Computed values

When the reaction LaCl3(NH3)* + 3 H* (on O) → La vacancy holding 3 H + LaCl3(NH3)(g) at a top La atom (originally bonded to 6 O) on clean hexagonal La₂O₃(0001) surface (A = 1.20 nm² per surface cell) is calculated with r2SCAN+rVV10 (remark: not checked against measurements; a state may be metastable; the last uptake includes an O atom's return to its site), the ΔE_des of the etch product is 4.77 eV. We ran HSE06-D3(BJ)//r2SCAN+rVV10 on the reaction Ba(NH3)* + 2 F* → Ba vacancy + BaF2(NH3)(g) at a top Ba atom (originally bonded to 7 F) on BaF2(111) (1.48 nm² cell) (remark: not checked against measurements) and found that its ΔE_des of the etch product is 5.68 eV.